Calculated properties

Q: What does rev-vdW-DF2 give for IrCl3 adsorbate on the Si-terminated (011) surface of IrSi (axis setting b < a < c) precovered with 7.6 Si atoms per nm² (cell cross-section 1.57 nm^2) (remark: an adsorbed state may be short-lived; it may split as it lands)?
A: The minimum adsorbate–surface Ir–Si distance is 2.25 Å, the minimum adsorbate–surface Cl–Si distance is 2.33 Å and the longest Ir-Cl bond length in the adsorbate is 2.39 Å.